Computed values

Crystal & Symmetry & Case & Functional & Remark & Isotropic ⁹¹Zr HFCC [MHz] \\
\hline
monoclinic ZrO2 & - & La–N defect pair (La_Zr–N_O), charge +3, spin 1/2, on the O site with 3 Zr at a mean 2.09 Å, about C1 symmetry, nucleus: Zr with 7 O at 2.04 to 2.31 Å, 3.08 Å from the atom with the most spin & HSE06 & the isotropic part is numerically unsure by about 3 MHz; the isotropic part lacks core polarization & -15.4 \\
HfZrO4 & Pc & F on O's site next to Sc on Hf's site, polar orthorhombic phase, Hf and Zr in alternate (001) planes, charge -1, spin 1/2, on the O site with 2 Hf and 1 Zr at a mean 2.11 Å, about C1 symmetry, nucleus: Zr with 7 O at 2.02 to 2.30 Å, 3.52 Å from the atom with the most spin & DD-PBE0 on HSE06 geometries & hardly checked against measurements for such a metal; much of the isotropic part may be the PAW potential's error; the isotropic part is numerically unsure by about 3 MHz; the orbital term is left out, and may be large; the isotropic part lacks core polarization & -7.73 \\